Q: What does r²SCAN+rVV10 shifted to the HSE06 gap give for Cu2CrS4 (I-42m, tetragonal)?
A: The calculated onset above band gap is 0.39 eV, the onset of direct absorption at 10 per μm is 1.76 eV, the direct absorption at 589 nm is 25 per μm and the efficiency of an ideal solar cell 0.5 μm thick by direct absorption is 21.5 %.

Task: estimate the r²SCAN shifted to the HSE06 gap + SOC result for K2CdBiH (P21/m, monoclinic).
Answer: calculated onset above band gap 0.09 eV, onset of direct absorption at 10 per μm 1.68 eV, direct absorption at 589 nm 25 per μm and efficiency of an ideal solar cell 0.5 μm thick by direct absorption 25.4 %

Task: estimate the DFT-r2SCAN result for V2MoRh (P4/mmm, tetragonal).
Answer: absorption of a small sphere in water (400 to 700 nm) 9.1 μm²/μm³ and absorption of a small sphere in water (700 to 1350 nm) 2.7 μm²/μm³

Task: estimate the DFT-HSE06 result for NH4F (P63mc).
Answer: calculated least direct gap 8.12 eV and calculated band gap with spin-orbit coupling 7.83 eV

Q: What does DFT-r2SCAN give for AuO(OH) (P-1, triclinic)?
A: The distance to the next valence band is 1.01 eV.

Task: estimate the DFT-r2SCAN result for Ta3Fe8Ga (P3m1, trigonal).
Answer: net spin moment (with spin-orbit coupling) 15.80 μB per formula unit

Q: What does r²SCAN+U give for Sr3Cr2O8 (C2, monoclinic)?
A: The mean Bader charge (Sr) is 1.66 e, the mean Bader charge (Cr) is 2.08 e and the mean Bader charge (O) is -1.14 e.

Task: estimate the r²SCAN+rVV10 result for Ta3TeI7 (P63mc).
Answer: bulk modulus 29 GPa

Q: What does DFT-r2SCAN give for IrZnGe (P4/nmm, tetragonal) (remark: metallic, and in good metals electrons carry most of the heat)?
A: The bulk over shear modulus is 2.26, the longitudinal sound speed is 4.59 km/s, the transverse sound speed is 2.42 km/s, the mean sound speed is 2.70 km/s, the Debye temperature is 320 K and the minimum lattice thermal conductivity is 0.83 W/(m K).

Task: estimate the r²SCAN+U result for Tl2Cu3RhF12 (C2/m, monoclinic).
Answer: volume 15.8 Å³ per atom

Q: What does DFT-r2SCAN give for Ca2Pd3AuSn4 (P-4m2, tetragonal)?
A: The electrons per atom (filled shells, Sn 5p) is 3.0 and the band centre from the Fermi level (filled shells, Sn 5p) is -2.98 eV.

Task: estimate the DFT-r2SCAN result for SrPt2GaGe (P4/nmm, tetragonal).
Answer: electrons per atom (filled shells, Ge 4s) 1.5, band centre from the Fermi level (filled shells, Ge 4s) -8.86 eV, electrons per atom (filled shells, Ge 4p) 2.9 and band centre from the Fermi level (filled shells, Ge 4p) -3.60 eV

Q: What does DFT-r2SCAN give for AuCu3-type ScIn3 (Pm-3m, cubic)?
A: The electrons per atom (filled shells, Sc 3d) is 2.0, the band centre from the Fermi level (filled shells, Sc 3d) is -1.75 eV, the electrons per atom (filled shells, In 5s) is 1.1, the band centre from the Fermi level (filled shells, In 5s) is -5.70 eV, the electrons per atom (filled shells, In 5p) is 2.1 and the band centre from the Fermi level (filled shells, In 5p) is -3.52 eV.

Q: What does r²SCAN+rVV10 give for Al2Se5 (I4/m, tetragonal)?
A: The electron mass (in the ab plane) is 0.88 m_e and the electron mass (along c) is 0.94 m_e.

Q: What does r²SCAN+rVV10 give for Na2YAcS4 (P2/m, monoclinic)?
A: The electron mass (at 8° from c) is 0.48 m_e, the electron mass (along b) is 0.60 m_e and the electron mass (at 8° from the normal to the bc plane) is 0.86 m_e.

Q: What does DFT-r2SCAN give for Pd6AgAu5 (Cmmm, orthorhombic)?
A: The formation energy is -0.08 eV per atom.

Q: What does DFT-r2SCAN give for SrPd6Al4 (P-6m2, hexagonal)?
A: The interband ε2 (3 eV) is 10 and the interband ε2 (5 eV) is 5.1.

Task: estimate the DFT-r2SCAN result for BaInGa2Ge (Imm2, orthorhombic).
Answer: formation energy -0.43 eV per atom

Task: estimate the r²SCAN+U result for CaPu2F11 (Ibam, orthorhombic).
Answer: electrons per atom (filled shells, Pu 6d) 1.1, band centre from the Fermi level (filled shells, Pu 6d) -3.93 eV, electrons per atom (filled shells, Pu 5f) 4.5, band centre from the Fermi level (filled shells, Pu 5f) -1.84 eV, electrons per atom (filled shells, F 2p) 5.5 and band centre from the Fermi level (filled shells, F 2p) -3.01 eV

Q: What does DFT-r2SCAN give for Mg2CuGa6 (C2/m, monoclinic)?
A: The reflectance (450 nm) is 77 %, the reflectance (550 nm) is 78 %, the reflectance (633 nm) is 79 % and the reflectance (650 nm) is 80 %.

Q: What does DFT-r2SCAN give for Ta5Ga2Ge (I4/mcm)?
A: The shear modulus is 120 GPa, the Young's modulus is 302 GPa, the Poisson ratio is 0.26, the density is 14 g/cm³, the hydrostatic bulk modulus is 206 GPa and the universal anisotropy index is 0.08.

Q: What does DFT-r2SCAN give for Nb2Fe3Rh (P63/mmc)?
A: The width of hyperbolic range is 0.00 eV and the mean interband ε2 from 800 to 2500 nm is 67.

Q: What does DFT-r2SCAN give for Ba2CaPt7Al2 (R-3m, rhombohedral)?
A: The mean Bader basin volume (Ba) is 22.7 Å³, the mean Bader basin volume (Ca) is 13.6 Å³, the mean Bader basin volume (Pt) is 23.8 Å³ and the mean Bader basin volume (Al) is 5.4 Å³.

Task: estimate the DFT-r2SCAN result for Sr2BiV3O11 (P-1, triclinic).
Answer: mean Bader charge (Sr) 1.69 e, mean Bader charge (Bi) 2.10 e, mean Bader charge (V) 2.25 e and mean Bader charge (O) -1.11 e

Q: What does DFT-r2SCAN give for V2MoRu3 (P4/mmm, tetragonal)?
A: The resistivity times mean free path along worst axis is 27.5 ×10⁻¹⁶ Ω m² and the spin polarisation of current is 12 %.

Q: What does r²SCAN+rVV10 give for K2LiSbBr6 (R-3, rhombohedral)?
A: The energy above hull is 30 meV/atom, the cohesive energy is 2.91 eV/atom, the density is 3.68 g/cm³ and the formation energy with spin-orbit coupling is -1.393 eV/atom.

Q: What does r²SCAN+rVV10 give for Fr2CuMnS4 (Fddd)?
A: The electron mass (along b) is 0.71 m_e, the electron mass (along a) is 1.5 m_e and the electron mass (along c) is 1.9 m_e.

Task: estimate the r²SCAN + SOC result for MgGa2O4 (R3m).
Answer: valence spin splitting 0.00 meV and conduction spin splitting 0.00 meV

Q: What does r²SCAN + SOC give for C14H18O8 (P21, monoclinic)?
A: The r2SCAN gap with the coupling is 5.19 eV.

Task: estimate the DFT-r2SCAN result for CaTiPt (P4/nmm, tetragonal).
Answer: interband ε2 (3 eV) 8.9 and interband ε2 (5 eV) 9.4

Task: estimate the r²SCAN+rVV10 result for Sr2MgIr (R3m, rhombohedral).
Answer: mean Bader basin volume (Sr) 34.0 Å³, mean Bader basin volume (Mg) 11.8 Å³ and mean Bader basin volume (Ir) 57.0 Å³

Q: What does DFT-r2SCAN give for FeRu5Al4 (P4/mmm, tetragonal)?
A: The mean Bader basin volume (Fe) is 10.0 Å³, the mean Bader basin volume (Ru) is 20.4 Å³ and the mean Bader basin volume (Al) is 5.0 Å³.